Simulation summary

Within DD-r2SCANH with spin-orbit coupling, Rb3MgTiBr9 in P6322 is found to have a calculated bandgap energy of 4.0 eV.
cubic Ge₂K₂O₃ in I2₁3 was studied in hybrid DFT (HSE06), where its calculated bandgap energy equals 2.4 eV.
In the lab, Mg2Ge (Fm-3m) shows a band gap of 0.57 eV. antifluorite Mg2Ge in Fm-3m was studied in hybrid DFT (HSE06), where its calculated bandgap energy equals 0.5 eV.
BaCdPbP2 in R-3m was studied in hybrid DFT (HSE06), where its calculated bandgap energy equals 0.5 eV.